compound  space group  case  method  remark  result
threefold-coordinated Si atom with one dangling bond and three O neighbours, near the interface between SiO₂ and Si₀.₅Ge₀.₅(001) strained to the Si lattice  -  distance from interface 2 into the amorphous SiO₂: 3.2 Å  DFT-HSE06  one site in one model; this method missed its lab check  isotropic Si-29 hyperfine coupling constant of the atom with the largest spin density, charge state 0 -1135.4 MHz
Cl solute at the bcc Mo Σ13 (510)[001] STGB  -  1.32 solutes per nm² of boundary  DFT-r2SCAN  this method missed its lab check  lowest segregation energy E_seg,min with respect to the most stable solute site in bulk Mo (negative if bound) -2.56 eV
pyridine adsorbed on bare monoclinic WO3(001)  -  intact molecule, surface coverage 0.92 nm^-2  rev-vdW-DF2//r²SCAN+rVV10  -  ΔE_ads (negative means binding) -1.37 eV
process MoSCl(g) + e⁻ → MoCl(g) + S⁺(g) + 2e⁻  -  -  PBE0-D3(BJ)//ωB97X-D3(BJ)  not checked against measurements  0 K thermochemical threshold energy 14.70 eV
the gas-phase dissociative electron attachment e⁻ + (CF3)2CHOH → CF3CH(CF2)OH⁻ + F  -  parent molecule: hexafluoroisopropanol  PBE0-D3(BJ)//ωB97X-D3(BJ)  not checked against measurements  0 K thermochemical threshold energy 3.74 eV
amorphous ternary oxide containing gallium and zinc in a mole ratio of 1 to 1  -  O atom (bonded to 1 Ga and 2 Zn at 1.80 to 1.96 Å), melt-quench model no. 2, without defects  LAK on r²SCAN geometries  such values missed their lab check; a learned potential made the glass; the sign means little, as η is near 1  C_Q (e²qQ/h) of ¹⁷O -4.16 MHz
triclinic HfZrO₄  P1̄, No. 2  Cu-for-Hf substitution (Cu_Hf), ordered phase of the alloy  DFT-HSE06  less sure for a partly filled d or f shell; the host's gap may be too narrow; this method missed its lab check  (+1/-1) CTL above the VBM 1.35 eV; (+1/-1) CTL below the CBM 4.10 eV; (-1/-2) CTL above the VBM 1.41 eV; (-1/-2) CTL below the CBM 4.04 eV; (-2/-3) CTL above the VBM 4.25 eV; (-2/-3) CTL below the CBM 1.20 eV
hydroxylated m-HfO₂(1̄11) with terminal and bridging OH coverages of 2.3 and 2.3 nm⁻²  -  W atom (in F5W; bonded to 5 F, and to 2 O of the surface) of the adsorbed product of the step O-H* + WF6 → O-WF5* + HF, coverage = 0.76/nm2  r²SCAN on r²SCAN+rVV10 geometries  the product may have lower forms; less sure, as electrons probably drifted into a level that the hole pulls down  Bader atomic charge q(W) in the core-hole final state, hole charge counted 3.04 e; core-hole-induced increase in the adsorbate's Bader electron count (overestimates CT) 0.67
amorphous oxide with a metal composition of In:Ga:Zn = 2:1:1  -  H atom (of a hydroxyl; nearest O at 0.975 and 2.05 Å; its O has Ga at 1.92 Å (which has 5 O), Zn at 2.03 Å (5 O), In at 2.35 Å (4 O)) at interstitial H (charge -1; as a hydroxyl; nearest metals Ga at 2.4 Å, Zn at 2.6 Å, Ga at 2.6 Å, Ga at 2.6 Å and In at 2.9 Å)  LAK on r²SCAN geometries  such values missed their lab check, which had only other elements; a learned potential made the glass; the structure isn't a minimum in HSE06; metals trap two of the electrons, and in HSE06 such forms are almost never as stable as charge +1; includes a lasting rearrangement of the glass  ²H quadrupole coupling C_Q (eQV_zz/h) 0.264 MHz; EFG tensor asymmetry 0.05
amorphous In-Ga-Zn oxide (In:Ga:Zn = 1:1:4)  -  Zn atom (neighbours O at 1.96, 1.97, 1.99 and 2.06 Å; nearest metal Zn at 3.03 Å; 4.07 Å from the defect) at an O vacancy (charge +1; the missing O was bonded to 1 In, 1 Ga and 1 Zn; nearest metals In at 1.9 Å, Zn at 2.2 Å, Ga at 2.8 Å, Zn at 3.1 Å and Zn at 3.3 Å)  LAK on r²SCAN geometries  not checked against measurements; a learned potential made the glass; it may ionize in a larger cell; the isotropic part lacks core polarization; this form is never the stable one in HSE06  Fermi contact term a_iso for ⁶⁷Zn 19.2 MHz; smallest-magnitude ⁶⁷Zn A-tensor principal component 18.8 MHz; ⁶⁷Zn hyperfine coupling A_yy (intermediate-magnitude principal value) 18.8 MHz; ⁶⁷Zn hyperfine tensor eigenvalue of greatest magnitude 19.9 MHz
the Σ5 (430)/(100)[001] asymmetric tilt grain boundary in fluorite CoSi2  -  -  DFT-r2SCAN  not checked against measurements; may include another fault beside the boundary; a lower structure may exist  ideal work of separation 3.20 J/m^2
heavily doped SiGe (F-43m) with 0.926% substitution of Ge by Ga ([Ga] = 2.2×10²⁰ cm⁻³)  -  ordered alloy, periodically repeated neutral dopants, lattice constants fixed at the undoped r2SCAN values, no SOC  TASK on r²SCAN geometries  the same calculation in HSE06 missed its lab check  calculated change in E_g on adding as many holes to the undoped host in jellium 0.005 eV; Drude effective mass of the pure host with as many valence-band holes on a homogeneous negative background 0.264 m_0; unscreened plasma energy of the pristine host with as many holes and a uniform compensating background charge 1.06 eV
bare Ru(0001)  -  benzoic acid adsorbed, 1.01 nm² cell, gas at 10 Pa  transition-state theory on r²SCAN+rVV10  -  log10(equilibrium coverage) of the molecularly adsorbed species at 250 °C, as a fraction of sites and with reactions neglected 0.0
isolated system of one neutral chlorine atom and one neutral thallium atom  -  lowest-energy state found, ratio of the interatomic potential to the unscreened nuclear repulsion  scalar-relativistic r²SCAN  not checked against measurements  φ(r = 0.3 Å) 0.122; φ(r = 0.35 Å) 0.0957; φ(r = 0.4 Å) 0.0761; φ(r = 0.45 Å) 0.0609; φ(r = 0.5 Å) 0.0493; φ(r = 0.6 Å) 0.0336
an N vacancy in a stack of monoclinic HfO2(010) between TiN(001) electrodes with 7.5 more O per nm²  -  in the electrode's outer plane at interface 1, at a site bonded to 5 Ti, 9.4×10¹³ per cm²  LAK  one site in one model; the defect moves or rebonds away from this site; includes a wider rearrangement of the stack; not checked against measurements  defect formation energy at the electrode Fermi level, referenced to N₂ molecules -0.10 eV
amorphous InGaZnO4 of low density (5.53 g/cm³)  -  Ga atom (neighbours O at 1.84, 1.86, 1.86 and 1.87 Å; nearest metal In at 3.01 Å; 2.39 Å from the defect) at interstitial H (charge +1; as a hydroxyl; nearest metals Ga at 2.4 Å, Ga at 2.5 Å, In at 2.7 Å, Ga at 2.8 Å and In at 3.5 Å)  DFT-r2SCAN  not checked against measurements; a learned potential made the glass; without the cell's charged background, about 0.2 eV higher per unit of positive charge; with the core hole its sign may differ  ΔE_B(Ga 1s, initial state) with respect to the pristine-film Ga average 0.38 eV; ΔE_B(Ga 1s, initial state) with respect to the same site in the defect-free cell 0.41 eV